{"formula": "BaCoO3", "sg": "P63/mmc", "case": "double counting: following, kelvin: 600", "xc": "PBEsol+DMFT at 600 K, paramagnetic", "paramagnet's gap by DMFT [eV]": 0.0, "mass enhancement by DMFT": 2.4, "electronic heat capacity coefficient γ by DMFT, per formula unit [mJ/(mol K²)]": 48.6, "paramagnet's largest lasting local moment along one axis by DMFT [μB]": 0.8, "largest instantaneous local moment along one axis by DMFT [μB]": 1.57}
{"formula": "KMnGaAs2", "sg": "I-4m2", "case": "double counting: following, kelvin: 600", "xc": "PBEsol+DMFT at 600 K, paramagnetic", "paramagnet's gap by DMFT [eV]": 0.0, "paramagnet's largest lasting local moment along one axis by DMFT [μB]": 4.5, "largest instantaneous local moment along one axis by DMFT [μB]": 4.58}
{"formula": "CrB-type YCo", "xc": "PBEsol+DMFT at 600 K with a fixed double counting, paramagnetic", "paramagnet's gap by DMFT [eV]": 0.0, "mass enhancement by DMFT": 1.4, "electronic heat capacity coefficient γ by DMFT, per formula unit [mJ/(mol K²)]": 6.9, "largest instantaneous local moment along one axis by DMFT [μB]": 1.47, "paramagnet's largest lasting local moment along one axis by DMFT [μB]": 0.3}
{"formula": "BaFeO2F", "sg": "P4/mmm", "case": "double counting: following, kelvin: 600", "xc": "PBEsol+DMFT at 600 K, paramagnetic", "paramagnet's gap by DMFT [eV]": 2.4, "paramagnet's largest lasting local moment along one axis by DMFT [μB]": 4.7, "largest instantaneous local moment along one axis by DMFT [μB]": 4.71}
{"formula": "AgMnF3", "sg": "Pm-3m", "case": "double counting: following, kelvin: 600", "xc": "PBEsol+DMFT at 600 K, paramagnetic", "paramagnet's gap by DMFT [eV]": 2.3, "paramagnet's largest lasting local moment along one axis by DMFT [μB]": 4.9, "largest instantaneous local moment along one axis by DMFT [μB]": 4.90}
{"formula": "Ba2FeRuO6", "sg": "Fm-3m", "case": "u: 4.8, double counting: following, kelvin: 600", "xc": "PBEsol+DMFT at 600 K with U = 4.8 eV, paramagnetic", "paramagnet's gap by DMFT [eV]": 0.8, "paramagnet's largest lasting local moment along one axis by DMFT [μB]": 4.5, "largest instantaneous local moment along one axis by DMFT [μB]": 4.59}
{"formula": "TiTaO4", "sg": "Cmmm", "case": "u: 5.1, double counting: following, kelvin: 600", "xc": "PBEsol+DMFT at 600 K with U = 5.1 eV, paramagnetic", "paramagnet's gap by DMFT [eV]": 0.0, "mass enhancement by DMFT": 3.2, "electronic heat capacity coefficient γ by DMFT, per formula unit [mJ/(mol K²)]": 38.9, "paramagnet's largest lasting local moment along one axis by DMFT [μB]": 0.7, "largest instantaneous local moment along one axis by DMFT [μB]": 1.32}
{"formula": "LaCo3", "sg": "R-3m", "case": "j: 0.78, double counting: fixed, kelvin: 600", "xc": "PBEsol+DMFT at 600 K with J = 0.78 eV and a fixed double counting, paramagnetic", "paramagnet's gap by DMFT [eV]": 0.0, "mass enhancement by DMFT": 2.2, "electronic heat capacity coefficient γ by DMFT, per formula unit [mJ/(mol K²)]": 68.3, "paramagnet's largest lasting local moment along one axis by DMFT [μB]": 0.8, "largest instantaneous local moment along one axis by DMFT [μB]": 1.58}
{"formula": "inverse spinel CuFe2O4", "sg": "Imma", "case": "double counting: following, kelvin: 600", "xc": "PBEsol+DMFT at 600 K, paramagnetic", "paramagnet's gap by DMFT [eV]": 2.9, "paramagnet's largest lasting local moment along one axis by DMFT [μB]": 4.7, "largest instantaneous local moment along one axis by DMFT [μB]": 4.74}
{"formula": "NiNbN2", "sg": "C2/m", "case": "double counting: fixed, kelvin: 600", "xc": "PBEsol+DMFT at 600 K with a fixed double counting, paramagnetic", "paramagnet's gap by DMFT [eV]": 0.0, "mass enhancement by DMFT": 4.1, "electronic heat capacity coefficient γ by DMFT, per formula unit [mJ/(mol K²)]": 79.6, "paramagnet's largest lasting local moment along one axis by DMFT [μB]": 0.8, "largest instantaneous local moment along one axis by DMFT [μB]": 1.51}
{"formula": "LuYFe3Co", "sg": "R3m", "case": "double counting: fixed, kelvin: 600", "xc": "PBEsol+DMFT at 600 K with a fixed double counting, paramagnetic", "paramagnet's gap by DMFT [eV]": 0.0, "mass enhancement by DMFT": 2.8, "electronic heat capacity coefficient γ by DMFT, per formula unit [mJ/(mol K²)]": 80.9, "paramagnet's largest lasting local moment along one axis by DMFT [μB]": 1.4, "largest instantaneous local moment along one axis by DMFT [μB]": 2.21}
{"formula": "Li5Rh3O8", "sg": "R-3m", "case": "double counting: following, kelvin: 600", "xc": "PBEsol+DMFT at 600 K, paramagnetic", "paramagnet's gap by DMFT [eV]": 0.0, "paramagnet's largest lasting local moment along one axis by DMFT [μB]": 0.3, "largest instantaneous local moment along one axis by DMFT [μB]": 1.25}
{"formula": "LiNiN", "sg": "P-6m2", "case": "double counting: following, kelvin: 600", "xc": "PBEsol+DMFT at 600 K, paramagnetic", "paramagnet's gap by DMFT [eV]": 0.0, "mass enhancement by DMFT": 1.3, "electronic heat capacity coefficient γ by DMFT, per formula unit [mJ/(mol K²)]": 4.6, "paramagnet's largest lasting local moment along one axis by DMFT [μB]": 0.1, "largest instantaneous local moment along one axis by DMFT [μB]": 1.10}
{"formula": "CoNi5Ir", "sg": "Cm", "case": "u: 7.2, double counting: fixed, kelvin: 600", "xc": "PBEsol+DMFT at 600 K with U = 7.2 eV and a fixed double counting, paramagnetic", "paramagnet's gap by DMFT [eV]": 0.0, "mass enhancement by DMFT": 1.8, "electronic heat capacity coefficient γ by DMFT, per formula unit [mJ/(mol K²)]": 63.1, "paramagnet's largest lasting local moment along one axis by DMFT [μB]": 1.0, "largest instantaneous local moment along one axis by DMFT [μB]": 1.67}
{"formula": "Hf3Fe4Ge4", "sg": "Immm", "case": "double counting: fixed, kelvin: 600", "xc": "PBEsol+DMFT at 600 K with a fixed double counting, paramagnetic", "paramagnet's gap by DMFT [eV]": 0.0, "mass enhancement by DMFT": 1.6, "electronic heat capacity coefficient γ by DMFT, per formula unit [mJ/(mol K²)]": 43.7, "paramagnet's largest lasting local moment along one axis by DMFT [μB]": 0.6, "largest instantaneous local moment along one axis by DMFT [μB]": 1.82}
{"formula": "TlMoO3", "sg": "P4mm", "case": "u: 3.2, double counting: following, kelvin: 600", "xc": "PBEsol+DMFT at 600 K with U = 3.2 eV, paramagnetic", "paramagnet's gap by DMFT [eV]": 0.0, "mass enhancement by DMFT": 2.3, "electronic heat capacity coefficient γ by DMFT, per formula unit [mJ/(mol K²)]": 14.1, "paramagnet's largest lasting local moment along one axis by DMFT [μB]": 0.6, "largest instantaneous local moment along one axis by DMFT [μB]": 1.61}
{"formula": "hexagonal MnCoGe", "case": "double counting: fixed, kelvin: 600", "xc": "PBEsol+DMFT at 600 K with a fixed double counting, paramagnetic", "paramagnet's gap by DMFT [eV]": 0.0, "paramagnet's largest lasting local moment along one axis by DMFT [μB]": 3.1, "largest instantaneous local moment along one axis by DMFT [μB]": 3.40}
{"formula": "NiAs-type TiSe", "case": "double counting: fixed, kelvin: 600", "xc": "PBEsol+DMFT at 600 K with a fixed double counting, paramagnetic", "paramagnet's gap by DMFT [eV]": 0.0, "mass enhancement by DMFT": 1.7, "electronic heat capacity coefficient γ by DMFT, per formula unit [mJ/(mol K²)]": 8.4, "paramagnet's largest lasting local moment along one axis by DMFT [μB]": 0.5, "largest instantaneous local moment along one axis by DMFT [μB]": 1.72}
{"formula": "TiCoSi", "sg": "Pnma", "case": "double counting: fixed, kelvin: 600", "xc": "PBEsol+DMFT at 600 K with a fixed double counting, paramagnetic", "paramagnet's gap by DMFT [eV]": 0.0, "mass enhancement by DMFT": 1.3, "electronic heat capacity coefficient γ by DMFT, per formula unit [mJ/(mol K²)]": 8.9, "paramagnet's largest lasting local moment along one axis by DMFT [μB]": 0.2, "largest instantaneous local moment along one axis by DMFT [μB]": 1.62}
{"formula": "CoTl8O", "sg": "R-3m", "case": "double counting: fixed, kelvin: 600", "xc": "PBEsol+DMFT at 600 K with a fixed double counting, paramagnetic", "paramagnet's gap by DMFT [eV]": 0.0, "paramagnet's largest lasting local moment along one axis by DMFT [μB]": 2.7, "largest instantaneous local moment along one axis by DMFT [μB]": 2.77}
{"formula": "Na2MnRuO4", "sg": "C2/m", "case": "double counting: following, kelvin: 1200", "xc": "PBEsol+DMFT at 1200 K, paramagnetic", "paramagnet's gap by DMFT [eV]": 0.4, "paramagnet's largest lasting local moment along one axis by DMFT [μB]": 4.8, "largest instantaneous local moment along one axis by DMFT [μB]": 4.81}
{"formula": "Co7Mo9N16", "sg": "P-3m1", "case": "double counting: fixed, kelvin: 600", "xc": "PBEsol+DMFT at 600 K with a fixed double counting, paramagnetic", "paramagnet's gap by DMFT [eV]": 0.0, "paramagnet's largest lasting local moment along one axis by DMFT [μB]": 2.0, "largest instantaneous local moment along one axis by DMFT [μB]": 2.21}
{"formula": "cubic perovskite CaCoH3", "case": "double counting: fixed, kelvin: 600", "xc": "PBEsol+DMFT at 600 K with a fixed double counting, paramagnetic", "paramagnet's gap by DMFT [eV]": 0.0, "mass enhancement by DMFT": 2.7, "electronic heat capacity coefficient γ by DMFT, per formula unit [mJ/(mol K²)]": 9.9, "paramagnet's largest lasting local moment along one axis by DMFT [μB]": 0.7, "largest instantaneous local moment along one axis by DMFT [μB]": 1.40}
{"formula": "TiFeAs", "sg": "P4/nmm", "case": "double counting: fixed, kelvin: 600", "xc": "PBEsol+DMFT at 600 K with a fixed double counting, paramagnetic", "paramagnet's gap by DMFT [eV]": 0.0, "mass enhancement by DMFT": 1.5, "electronic heat capacity coefficient γ by DMFT, per formula unit [mJ/(mol K²)]": 11.5, "paramagnet's largest lasting local moment along one axis by DMFT [μB]": 0.5, "largest instantaneous local moment along one axis by DMFT [μB]": 1.78}